formula & symmetry & case & method & E$_{strain}$ [meV atom⁻¹] & applied uniaxial stress (σ > 0 for tension) [GPa] \\
\hline
HfCl$_4$ & P2/c, No. 13 & under uniaxial strain of +2% in the [100] direction & LDA & 0.763 & 0.490 \\